Calculated properties

crystal	symmetry	case	theory	remark	result
SiO2 on relaxed Si0.75Ge0.25(001)	-	Si atom (bonded to 2 O at 1.62 to 1.64 Å and 2 Si at 2.32 to 2.36 Å; 0.2 Å into the amorphous SiO2 from the interface) in a stack	PBEsol ΔSCF on HSE06 geometries	atoms' shifts narrowly missed their lab check; one small model of the interface; the alloy is an ordered stand-in; the frozen core made Si's shifts 12% too large in test molecules; includes this model's interface dipole	core-level Si 2p binding-energy shift (relative to the mean line inside the Si0.75Ge0.25) 1.44 eV; initial-state part of the Si 2p shift (relative to the mean line inside the Si0.75Ge0.25) 0.61 eV; final-state (screening) part of the Si 2p shift (relative to the mean line inside the Si0.75Ge0.25) 0.83 eV
(001) silicon with a nitrided SiO<sub>2</sub> dielectric	-	Si atom (bonded to 3 O at 1.61 to 1.63 Å and 1 Se at 2.22 Å; bonded to the added Se; 1.7 Å into the amorphous SiO2 from the interface) at an N dangling bond (backed by two Si) with Se in place of the N (charge 0; 2.1 Å into the amorphous SiO2 from the interface) in a stack	PBEsol ΔSCF on HSE06 geometries	atoms' shifts narrowly missed their lab check; one small model of the interface; the frozen core made Si's shifts 12% too large in test molecules; includes this model's interface dipole	core-level Si 2p binding-energy shift (relative to the mean line inside the Si without the defect) 3.06 eV; initial-state part of the Si 2p shift (relative to the mean line inside the Si without the defect) 1.57 eV; final-state (screening) part of the Si 2p shift (relative to the mean line inside the Si without the defect) 1.49 eV
hafnon (hafnium orthosilicate)	-	oxygen divacancy (V<sub>O</sub>–V<sub>O</sub>), charge 0, atom: Si with 2 O at 1.70 Å, 1.5 Å from the defect	r2SCAN ΔSCF	such values missed their lab check; the frozen core may make Si's shifts 10 to 20% too large	core-level Si 2p binding-energy shift (relative to the perfect crystal) -2.04 eV; initial-state part of the Si 2p shift (relative to the perfect crystal) -0.89 eV; final-state (screening) part of the Si 2p shift (relative to the perfect crystal) -1.15 eV
silicon (Si)	-	complex formed by the fluorine interstitial and the oxygen interstitial (F<sub>i</sub>–O<sub>i</sub>), charge +1, atom: Si with 1 O at 1.61 Å, 1 F at 1.72 Å and 2 Si at 2.30 Å, 1.6 Å from the defect	r2SCAN ΔSCF	such values missed their lab check; one k-point can split like atoms by about 0.3 eV; the frozen core may make Si's shifts 10 to 20% too large	core-level Si 2p binding-energy shift (relative to the perfect crystal) 2.28 eV; initial-state part of the Si 2p shift (relative to the perfect crystal) 1.71 eV; final-state (screening) part of the Si 2p shift (relative to the perfect crystal) 0.57 eV
hexagonal lanthanum(III) oxide	-	complex formed by a silicon atom occupying a lanthanum lattice site and the lanthanum vacancy (Si<sub>La</sub>–V<sub>La</sub>), charge -2, atom: Si with 4 O at 1.64 to 1.67 Å, part of the defect	r2SCAN ΔSCF	such values missed their lab check; the frozen core may make Si's shifts 10 to 20% too large	core-level Si 2p binding-energy shift (relative to Si on La's site at charge +1) -0.50 eV; initial-state part of the Si 2p shift (relative to Si on La's site at charge +1) -0.49 eV; final-state (screening) part of the Si 2p shift (relative to Si on La's site at charge +1) -0.01 eV
La-doped HfO<sub>2</sub>/SiO<sub>2</sub> gate stack on Si(001)	-	mean line of the regular Si atoms inside the amorphous SiO2 on the channel's lower face in a stack	r2SCAN ΔSCF on HSE06 geometries	one small model of the interface; the frozen core made Si's shifts 12% too large in test molecules; includes this model's interface dipole	core-level Si 2p binding-energy shift (relative to the mean line inside the Si) 3.74 eV
amorphous SiO<sub>2</sub> film with Ru(0001) top and bottom electrodes and 1.1 × 10¹⁴ cm⁻² of extra oxygen	-	Si atom (bonded to 3 O at 1.62 to 1.67 Å and 1 Si at 2.49 Å; 1.3 Å from the defect's centre; 2.9 Å into the amorphous SiO2 from the electrode's outer plane) at an O vacancy (3.8 Å into the amorphous SiO2 from the electrode's outer plane) in a stack	r2SCAN ΔSCF	atoms' shifts narrowly missed their lab check; one small model of the interface; the frozen core made Si's shifts 12% too large in test molecules	core-level Si 2p binding-energy shift (relative to the same atom without the defect) -0.49 eV
SiO<sub>2</sub>/Si<sub>3</sub>N<sub>4</sub> interface model 2	-	Si atom (bonded to 4 N at 1.71 to 1.78 Å; 5.1 Å into the amorphous Si3N4 from the interface) in a stack	r2SCAN ΔSCF on HSE06 geometries	atoms' shifts narrowly missed their lab check; one small model of the interface; the frozen core made Si's shifts 12% too large in test molecules	core-level Si 2p binding-energy shift (relative to the mean line inside the amorphous Si3N4) -0.03 eV
4H-silicon carbide	-	complex formed by a silicon-on-carbon antisite and the carbon vacancy (Si<sub>C</sub>–V<sub>C</sub>), 4H polytype, charge 0, on the C site with 4 Si at 1.89 Å and the C site with 4 Si at 1.88 to 1.90 Å, atom: Si with 3 C at 1.87 to 1.97 Å, 1.9 Å from the defect	PBEsol ΔSCF on r2SCAN geometries	such values missed their lab check; the frozen core may make Si's shifts 10 to 20% too large	core-level Si 2p binding-energy shift (relative to the same site in the perfect crystal) -0.25 eV; core-level Si 2p binding-energy shift (relative to the mean over Si's sites in the perfect crystal) -0.23 eV
zinc-blende SiGe	-	nitrogen atom occupying a silicon lattice site (N<sub>Si</sub>), an ordered alloy, charge +1, atom: Si with 4 Ge at 2.39 to 2.45 Å, 3.8 Å from the defect	r2SCAN ΔSCF	such values missed their lab check; one k-point can split like atoms by about 0.3 eV; the frozen core may make Si's shifts 10 to 20% too large	core-level Si 2p binding-energy shift (relative to the perfect crystal) 0.27 eV; initial-state part of the Si 2p shift (relative to the perfect crystal) 0.29 eV; final-state (screening) part of the Si 2p shift (relative to the perfect crystal) -0.02 eV
zircon (ZrSiO<sub>4</sub>)	-	oxygen vacancy (V<sub>O</sub>), charge +2, atom: Si with 4 O at 1.60 to 1.75 Å, 2.5 Å from the defect	PBEsol ΔSCF on r2SCAN geometries	such values missed their lab check; the frozen core may make Si's shifts 10 to 20% too large	core-level Si 2p binding-energy shift (relative to the perfect crystal) 0.88 eV
beta-silicon nitride	-	complex formed by an oxygen atom occupying a nitrogen lattice site and the oxygen interstitial (O<sub>N</sub>–O<sub>i</sub>), charge -1, on the N site with 3 Si at 1.73 Å, atom: Si with 1 O at 1.61 Å and 3 N at 1.73 to 1.75 Å, part of the defect	r2SCAN ΔSCF	such values missed their lab check; the frozen core may make Si's shifts 10 to 20% too large	core-level Si 2p binding-energy shift (relative to the perfect crystal) -0.84 eV; initial-state part of the Si 2p shift (relative to the perfect crystal) -0.92 eV; final-state (screening) part of the Si 2p shift (relative to the perfect crystal) 0.08 eV
SiO2 on relaxed Si0.5Ge0.5(001)	-	Si atom (bonded to 3 Si at 2.39 to 2.43 Å and 1 Ge at 2.42 Å; 2.3 Å into the Si0.5Ge0.5 from the interface) in a stack	PBEsol ΔSCF on HSE06 geometries	atoms' shifts narrowly missed their lab check; one small model of the interface; the alloy is an ordered stand-in; the frozen core made Si's shifts 12% too large in test molecules	core-level Si 2p binding-energy shift (relative to the mean line inside the Si0.5Ge0.5) -0.08 eV; initial-state part of the Si 2p shift (relative to the mean line inside the Si0.5Ge0.5) -0.12 eV; final-state (screening) part of the Si 2p shift (relative to the mean line inside the Si0.5Ge0.5) 0.04 eV
atomistic model 2 of the all-amorphous SiO<sub>2</sub>-on-InGaZnO<sub>4</sub> stack	-	Si atom (bonded to 3 O at 1.64 to 1.67 Å and 1 Si at 2.49 Å; 1.5 Å from the defect's centre; 5.5 Å into the amorphous SiO2 from the interface) at an O vacancy (charge 0; 4.4 Å into the amorphous SiO2 from the interface) in a stack	r2SCAN ΔSCF on HSE06 geometries	atoms' shifts narrowly missed their lab check; one small model of the interface; the frozen core made Si's shifts 12% too large in test molecules	core-level Si 2p binding-energy shift (relative to the same atom without the defect) -0.81 eV
alpha-quartz silicon dioxide	P3<sub>2</sub>21, trigonal	complex formed by a germanium atom occupying a silicon lattice site and the oxygen vacancy (Ge<sub>Si</sub>–V<sub>O</sub>), charge 0, atom: Si with 3 O at 1.60 to 1.62 Å and 1 Ge at 2.45 Å, 1.4 Å from the defect	PBEsol ΔSCF on r2SCAN geometries	such values missed their lab check; the frozen core may make Si's shifts 10 to 20% too large	core-level Si 2p binding-energy shift (relative to the perfect crystal) -0.09 eV
Si<sub>2</sub>N<sub>2</sub>O/Si(001) stack	-	Si atom (bonded to 4 Si at 2.30 to 2.53 Å; 1.3 Å into the Si from the interface) in a stack	r2SCAN ΔSCF on HSE06 geometries	atoms' shifts narrowly missed their lab check; one small model of the interface; the frozen core made Si's shifts 12% too large in test molecules	core-level Si 2p binding-energy shift (relative to the mean line inside the Si) -0.19 eV